We ran r²SCAN with HSE06 band edges on a Nb_Ti center in double perovskite lanthanum magnesium titanate (remark: further charges may be stable) and found that its no. of unpaired electrons for defect charge +1 is 0.00 and its no. of unpaired electrons for defect charge 0 is 1.
When the (001) surface plane of tellurium trioxide in Pnna, No. 52 (outermost layer half a layer of O, subsurface Te) is calculated with DFT (r2SCAN), the outward displacement of the outermost O atoms relative to the slab centre is 0.47 Å.